[GGA-PBEsol] Hf2Ge (I4/mcm), Mg substituting for Hf, 1 in 16: substitution energy = 1.75 eV
[PET-OMat-S (machine-learned potential)] Rh4Ni (I4/m, #87) (remark: without LO-TO splitting): highest Γ-point phonon frequency = 220 1/cm
[GGA-PBEsol] Cs3Au2Br (P4/mmm, #123), (1 0 1)-oriented surface, film thickness 8.0 Å: surface formation energy = 0.30 J/m^2
[SCAN+rVV10] V2NbTa2C5 (R3m, #160), neutral v_V defect (site 1 of 2), 40-site supercell, all Δμ = 0 relative to the elemental phases (remark: doubtful: it includes the strain energy of another functional's geometry): E_f = 4.78 eV
[PBEsol+DMFT] MnZn2N3 (Cmc21), (100) surface, 4.7 Å film (remark: not the ground state): largest paramagnetic-state d-shell local moment at long times = 1.783 Bohr magnetons, max. instantaneous d moment = 2.371 Bohr magnetons
[DSH] In2STe2 (Fdd2), neutral Ne interstitial, 30-atom cell: computed max. energy gap near EF = 2.427 eV, computed electronic gap between occupied and empty levels = 2.427 eV
[HSE06] TaTi5Fe2 (P-4m2, #115): ΔHf = 0.40 eV per atom
[GGA-PBEsol] Mg2PtPd (Cmmm): ΔHf = -0.77 eV per atom
[PET-OMAD-S (machine-learned potential)] Cu6GaGe (Pmm2, #25): cell volume per atom = 12.1 Å³/atom
[HSE06] Ga4Al3N5P2 (Cm, #8), Hg_Ga defect (site 3 of 4), 1 of 8 replaced: computed electronic gap between occupied and empty levels = 0.000 eV
[r²SCAN] Ti3WMo2B4 (Amm2), neutral Mo vacancy, 30-atom cell: near-Fermi-level density of states (DOS, window half-width ≈ 0.4 eV) = 0.434 states/eV per atom
[WC] AuGaS2 (R-3m, #166), O_S defect, 1 of 14 replaced: computed max. energy gap near EF = 0.699 eV, computed electronic gap between occupied and empty levels = 0.699 eV
[r²SCAN] Sc6TaO12 (R-3, #148): ΔHf = -3.58 eV per atom
[r2SCAN+SOC] CuIn3 (P21/m, #11), (0 1 0)-oriented surface, film thickness 15.8 Å: near-Fermi-level density of states (DOS, window half-width ≈ 0.2 eV) = 0.371 states/eV per atom
[GGA-PBEsol] Ti5Te4 (I4/m, #87), (1 0 1)-oriented surface, film thickness 10.3 Å: E_vac − EF = 3.64 eV
[r²SCAN] Ga5Al2P4Sb3 (Cm, #8), neutral Ga_P defect (site 1 of 4), 42-atom supercell (remark: doubtful: the moment doesn't fit the electron count, so bands are partly filled on this k-mesh): computed electronic gap between occupied and empty levels = 0.000 eV
[SCAN+rVV10] Sn2Se3 (Cc), neutral H interstitial, 30-atom cell: computed max. energy gap near EF = 0.825 eV, computed electronic gap between occupied and empty levels = 0.000 eV
[r2SCAN+SOC] Nb3Ru7Ir2 (P-4m2), neutral Nb vacancy (next to 4 Ir and 8 Ru), 48-atom cell, from the pure elements: E_f = 4.73 eV
[WC] YPtAg2 (I4/mmm), (100) surface, 8.0 Å film: near-Fermi-level density of states (DOS, window half-width ≈ 0.2 eV) = 0.531 states/eV per atom
[mBEEF] Si7C3Ge4 (P1), Bi substituting for Si (site 6 of 7), 1 in 14: near-Fermi-level density of states (DOS, window half-width ≈ 0.4 eV) = 0.094 states/eV per atom
[BEEF-vdW] Cs5H4Br (C2/m, #12), (1 1 0)-oriented surface, film thickness 13.0 Å: valence band maximum below the vacuum level = 3.28 eV
[GGA-PBEsol] RaMg2S3 (Immm, #71), (0 1 0)-oriented surface, film thickness 10.4 Å: surface formation energy = 0.48 J/m^2
[GGA-PBEsol] Y3PtGa3Sn2 (P-62m, #189), (10-10)-oriented surface, film thickness 6.3 Å (remark: doubtful): near-Fermi-level density of states (DOS, window half-width ≈ 0.2 eV) = 0.490 states/eV per atom
[GGA-PBEsol] CoPdNi4 (C2/m): near-Fermi-level density of states (DOS, window half-width ≈ 0.4 eV) = 1.361 states/eV per atom, spin polarization ratio near the Fermi energy = -67.16 %, highest spin moment of any atom = 1.832 Bohr magnetons